Within DFT (LDA), ordered Mg0.4Zn0.6Se0.6Te0.2S0.2 in Cm (remark: doubtful: it includes the strain energy of another functional's geometry) is found to have an alloy formation enthalpy from the Cm parent compounds Mg2Zn3Se3Te2 and Mg2Zn3Se3S2 of 18.30 meV/atom.